Within DFT (LDA), Al2PAs (P-4m2) is found to have a harmonic mean of the directional hole effective masses of 0.284 m_e.
TiSi<sub>2</sub>C<sub>3</sub> (P3m1) was studied in DFT-PBEsol, where its ΔE<sub>f</sub> equals -0.13 eV/atom.
MnSe (P6<sub>3</sub>/mmc) was studied in revPBE (remark: not the ground state), where its magnetic moment equals 2.34 μB per atom.
KPbCO3F (P-6m2) was studied in GLLB-SC, where its electron effective mass equals 0.77 m_e.
Within DFT-PBEsol, La<sub>2</sub>Sc<sub>4</sub>InGaN<sub>8</sub> (Cmmm) is found to have an atomic volume of 13.2 Å3/atom.
Within PBEsol+SOC, AgPAsI (Pmm2) (remark: doubtful: it includes the strain energy of another functional's geometry) is found to have a ΔE<sub>f</sub> of 0.23 eV/atom.
Within PET-OMAD-S (machine-learned potential), ScGaN2 (P3m1) (+2% biaxial strain in the (11-20) plane) is found to have an atomic volume of 13.1 Å3/atom.
Within DFT-PBEsol, AgCu<sub>2</sub>Bi (F-43m) (on the lattice of AgCu2Sn) is found to have a lowest Γ-point phonon frequency excluding acoustic modes (imaginary reported as negative) of 101.0 cm^-1.
orthorhombic LiCuVO<sub>4</sub> was studied in DFT (r2SCAN), where its theoretical gap between occupied and unoccupied bands at the sampled k-points (may overestimate the band gap, reported as 0 below 0.1 eV) equals 0.95 eV.
Within DFT-PBE, Fe<sub>2</sub>Pt<sub>3</sub>Mn<sub>3</sub> (P-4m2) (remark: not the ground state) is found to have a crystallographic density D<sub>x</sub> of 12.55 g/cm^3, a mean nearest-neighbor separation of 2.660 Å, a cell parameter a of 3.761 Å, a lattice constant c of 8.064 Å and a mean distance between the manganese site and the 12 closest atoms of 2.723 Å.
PdCo3Si4 (Pm) was studied in GFN1-xTB (tight binding), where its lowest Γ-point phonon frequency excluding acoustic modes (imaginary reported as negative) equals 106.2 cm^-1.
Co<sub>2</sub>Ir<sub>2</sub>GeSi<sub>3</sub> (Pm) (on the lattice of Co2Ni2GeSi3) was studied in LAK, where its near-Fermi-level density of states (DOS, window half-width ≈ 0.2 eV) equals 0.436 states/eV per atom.